DFT results

the intermediate in the aqueous cleavage of the Sn-O bond of Sn(OH)3-OSn(OH)2CH3 (a cluster model of a tin-oxo resist) by HF with H3O⁺, 3 further explicit waters, etchant at 1 mol/L, its parts already together, a path on which the metal first binds the new group; at this point: with the bond whole and a new group other than water on the metal by ωB97M-V/SMD//B3LYP-D4 -> Sn-O Wiberg bond order (bond to the leaving group) 0.38, intrinsic atomic orbital charge on the central Sn 2.00 e, intrinsic atomic orbital charge on the leaving O -0.86 e, Sn-F Wiberg bond order (new bond) 0.46